vdW-DF-cx gives TaZnCuSe4 (space group I222, no. 23) an E_f of -0.50 eV per atom.
GGA-PBE gives RuTaGe (space group Ima2, no. 46) an E_f of -0.37 eV per atom.
r²SCAN gives MgRh2Tl (space group Fm-3m) an E_f of -0.29 eV per atom.
r²SCAN predicts that MgCuAlH6 (space group P42nm) has an E_f of -0.03 eV per atom.
r2SCAN+U predicts that V4NaO5 (space group Cm, no. 8) has an E_f of -2.17 eV per atom.
GGA-PBE gives TaInO3 (space group P4mm, no. 99) an E_f of -2.14 eV per atom.
r²SCAN predicts that K2CuFeC6N6 (space group P-1, no. 2) has an E_f of -0.05 eV per atom.
r²SCAN predicts that FeSr2P2 (space group Ibam, no. 72) has an E_f of -1.00 eV per atom.
r²SCAN gives Al4GaCoSc (space group P4/mmm, no. 123) an E_f of -0.49 eV per atom.
r2SCAN+rVV10 predicts that MgCuI3 (space group R-3m, no. 166) has an E_f of -0.80 eV per atom.
GGA-PBE gives SrSiH6 (space group C2/c, no. 15) an E_f of -0.20 eV per atom.
GGA-PBE predicts that PdCsF3 (space group P63/mmc, no. 194) has an E_f of -1.77 eV per atom.